Simulation summary

DFT (r2SCAN) predicts that an In atom (bonded to 6 O; 3.07 Å from the defect) at interstitial H (charge -1; as a hydroxyl; nearest metals Ga at 2.5 Å, In at 2.6 Å, Zn at 2.8 Å, Zn at 2.9 Å and In at 3.1 Å) in InGaZnO₄ in the amorphous phase (remark: not checked against measurements; a learned potential made the glass; it may ionize in a larger cell; metals trap two of the electrons, and in HSE06 such forms are almost never as stable as charge +1; without the cell's charged background, about 0.2 eV higher per unit of positive charge; with the core hole its sign may differ) has an initial-state In 1s binding-energy shift (relative to its element's mean in the defect-free film) of -0.04 eV and an initial-state In 1s binding-energy shift (relative to the same atom without the defect) of 0.15 eV.